1. HgPbSeTe (space group P3m1, trigonal): HSE06@PBE calculated band gap 0.4 eV
2. TaSiC₂ (space group R3m, rhombohedral): DFT-LDA volume 12 Å^3/atom
3. PdCo₇ (space group P6̄m2, hexagonal), under biaxial strain of +0.5% in the (101̄0) plane: GGA-PBEsol cell length c 4.057 Å, ρ 9.690 g/cc, average distance from each atom to its closest neighbor 2.463 Å, distance from cobalt to the closest atom in its first coordination shell 2.422 Å, longest Co bond length in the first coordination shell 2.623 Å, out-of-plane strain ε⊥ for the (101̄0) orientation -0.399 %
4. Zr₄MgN₅ (space group I4/m, tetragonal): GGA-PBEsol formation energy from the elements -1.8 eV atom⁻¹
5. Be2NiPdO6 (space group R3): PET-OMat-S (machine-learned potential) elastic stiffness coefficient c44 30.96 GPa, Poisson's ratio (Voigt–Reuss–Hill average) 0.229, longitudinal sound velocity vl (polycrystalline) 5.946 km/s, aggregate shear-wave velocity VS 3.523 km/s, elastic-constant Debye temperature TD 557.3 K
6. CrP2Se6 (space group R3), +3% biaxial strain in the (0001) plane, other dimensions held: GAM magnetization M 0.2 μB/atom
7. Ga₂SeTe₂ (space group R3̄m, rhombohedral): rVV10 (remark: without LO-TO splitting) highest-frequency Γ mode without LO–TO splitting 160 cm^-1
8. PbInScCl₆ (space group P312, trigonal): GGA-PBEsol Hill shear modulus 4.94 GPa, modulus of elasticity (Hill average) 13.54 GPa, elastic stiffness coefficient c11 33.79 GPa, elastic stiffness coefficient c12 25.42 GPa, elastic stiffness coefficient c13 12.61 GPa
9. ordered W₁.₅Mo₁.₅Pt (space group P4̄m2, tetragonal), under biaxial strain of -2.4% in the (001) plane: GGA-PBEsol average DOS within approximately ±0.2 eV of the Fermi level 0.789 states/eV per atom, strain energy per atom 18.38 meV/atom, average of the two in-plane principal stresses (tension taken as positive) -8.172 GPa
10. cubic K2TeBr6 (space group Fm-3m), -3% uniaxial strain along [001], other dimensions held: GW (G0W0 from r²SCAN) calculated smallest valence-to-conduction band gap at the same k-point 3.685 eV
11. 2H-CuYO₂ (space group P6₃/mmc, hexagonal), under biaxial strain of -1.5% in the (0001) plane: GGA-PBEsol (remark: doubtful) orientationally averaged effective hole mass (harmonic average) 1.643 m₀
12. CrInO₂ (space group C2/m, monoclinic), under biaxial strain of +0.75% in the (010) plane: PBEsol+DMFT (remark: doubtful: the k-points may have missed a band edge, or a crossing of bands) calculated band gap 0.2 eV
13. TiNi3 (space group Pmmn): GGA-PBEsol compression modulus 213 GPa
14. Al₅Ni₄Pt (space group P4/m, tetragonal), under biaxial strain of -2% in the (001) plane: SevenNet-l3i5 (machine-learned potential) volume 13 Å^3/atom
15. Cu2HPSe4 (space group P1): evGW@r²SCAN calculated smallest valence-to-conduction band gap at the same k-point 1.229 eV
16. ordered Mg₀.₅Cd₀.₅GeAs₂ (space group P1, triclinic): r²SCAN volume 25 Å^3/atom